Simulation summary

formula & symmetry & functional & net magnetic moment μ [μB/atom] \\
\hline
Sr$_3$Al$_2$O$_5$Te & P2$_1$3 & DFT (r2SCAN) & 0.00 \\